HfZrO4 (Pc), Ta on Hf's site next to a vacancy of Zr, polar orthorhombic phase, Hf and Zr in alternate (001) planes, charge -1, atom: O with 1 O at 1.49 Å and 1 Hf at 2.12 Å, 1.7 Å from the defect; PBEsol ΔSCF on r2SCAN geometries (remark: such values missed their lab check); core-level O 1s binding-energy shift (relative to the same site in the perfect crystal) 1.22 eV; core-level O 1s binding-energy shift (relative to the mean over O's sites in the perfect crystal) 1.00 eV
a-InGaZnO4 cooled at a rate of 3 × 10¹² K/s, O atom (neighbours Zn at 2.03 Å (which has 3 O), In at 2.15 Å (6 O), In at 2.16 Å (6 O), In at 2.31 Å (6 O); 2.64 Å from the defect) at an O vacancy with one H 2.2 Å away (charge -1; as H on metal; the missing O was bonded to 2 Ga and 1 Zn; the metals nearest to the vacant site are Ga at 1.6 Å, Ga at 1.6 Å, Zn at 2.1 Å, Ga at 3.2 Å and Zn at 3.4 Å); LAK ΔSCF on r2SCAN geometries (remark: not checked against measurements; a learned potential made the glass; metals trap two of the electrons, and in HSE06 such forms are almost never as stable as charge +1; without the cell's charged background, about 0.2 eV higher per unit of positive charge); core-level O 1s binding-energy shift (relative to its element's mean in the defect-free film) -0.70 eV
fluorinated m-HfO2(-111) slab with 18.3 F atoms per nm² of surface, O atom (bonded to C, and to Hf of the surface) of intact adsorbed EtCOOH, coverage 0.76 × 10¹⁴ cm⁻²; r2SCAN ΔSCF on r2SCAN+rVV10 geometries (remark: not checked against measurements; the surface is metastable, as it has a lower form; a bond of the surface opens); core-level O 1s binding-energy shift (relative to O bonded to C in gaseous EtCOOH) 1.16 eV; initial-state part of the O 1s shift (relative to O bonded to C in gaseous EtCOOH) 2.67 eV; final-state (screening) part of the O 1s shift (relative to O bonded to C in gaseous EtCOOH) -1.51 eV
Al2O3 on In-terminated InP(001), O atom (bonded to 2 Al at 1.76 Å and 1 In at 2.15 Å; 4.3 Å from the defect's centre; 1.3 Å into the amorphous Al2O3 from the interface) at an In dangling bond (backed by two P and one O) (charge 0; spin moment 1 μB; 0.4 Å into the InP from the interface) in a stack; r2SCAN ΔSCF on HSE06 geometries (remark: atoms' shifts narrowly missed their lab check; one small model of the interface; the mean of any spin-split line); core-level O 1s binding-energy shift (relative to the mean line inside the amorphous Al2O3 without the defect) -0.27 eV
HfO2/SiO2 on Si0.5Ge0.5(001) strained to Si, O atom (bonded to 2 Si at 1.65 to 1.66 Å with an angle of 139°; 2.6 Å from the defect's centre; 2.9 Å into the amorphous SiO2 from the Si0.5Ge0.5/SiO2 interface at the channel's upper face) at an O vacancy (charge 0; 2.3 Å into the amorphous SiO2 from the Si0.5Ge0.5/SiO2 interface at the channel's upper face) in a stack; HSE06 ΔSCF (remark: atoms' shifts narrowly missed their lab check; one small model of the interface; the alloy is an ordered stand-in); core-level O 1s binding-energy shift (relative to the same atom without the defect) -0.38 eV
a-ZrO2/a-Al2O3 stack, O atom (bonded to 1 Al at 1.76 Å and 2 Zr at 2.04 to 2.24 Å; 2.0 Å from the defect's centre; 0.6 Å into the amorphous Al2O3 from the interface) at an O vacancy (charge +2; 2.0 Å into the amorphous Al2O3 from the interface) in a stack; HSE06 ΔSCF (remark: atoms' shifts narrowly missed their lab check; one small model of the interface; includes a wider rearrangement of the stack); core-level O 1s binding-energy shift (relative to the same atom without the defect) 0.13 eV
bilayer model 2 of a-SiO2 on top of a-InGaZnO4, O atom (bonded to 1 H at 0.98 Å, 1 Si at 1.67 Å and 1 Zn at 2.13 Å; bonded to the added H; 0.1 Å into the amorphous InGaZnO4 from the interface) at an O vacancy with added H (charge +3; 0.6 Å into the amorphous InGaZnO4 from the interface) in a stack; PBEsol ΔSCF on HSE06 geometries (remark: atoms' shifts narrowly missed their lab check; one small model of the interface; includes a wider rearrangement of the stack; atoms move off their sites; the passivant doesn't stay bonded at the defect); core-level O 1s binding-energy shift (relative to the same atom without the defect) 2.94 eV; initial-state part of the O 1s shift (relative to the same atom without the defect) 2.33 eV; final-state (screening) part of the O 1s shift (relative to the same atom without the defect) 0.61 eV
A-type La2O3, H_i-Si_La pair, charge 0, atom: O with 5 La at 2.40 to 2.83 Å, 3.7 Å from the defect; r2SCAN ΔSCF (remark: such values missed their lab check); core-level O 1s binding-energy shift (relative to the same site in the perfect crystal) -0.28 eV; core-level O 1s binding-energy shift (relative to the mean over O's sites in the perfect crystal) -0.54 eV; initial-state part of the O 1s shift (relative to the same site in the perfect crystal) -0.35 eV; final-state (screening) part of the O 1s shift (relative to the same site in the perfect crystal) 0.07 eV
m-HfO2(010) with TiN(001) top and bottom electrodes, added O atom (bonded to 6 Ti at 2.18 to 2.21 Å; 4.2 Å into the electrode from the electrode's outer plane) at O on N's site (4.2 Å into the electrode from the electrode's outer plane) in a stack; r2SCAN ΔSCF (remark: atoms' shifts narrowly missed their lab check; one small model of the interface; the stack has a lower, rebuilt form; the shift's zero is unsure by a few tenths of an eV; includes this model's interface dipole); core-level O 1s binding-energy shift (relative to the mean line 3 to 5.5 Å from the metal in the monoclinic HfO2(010) without the defect) 0.00 eV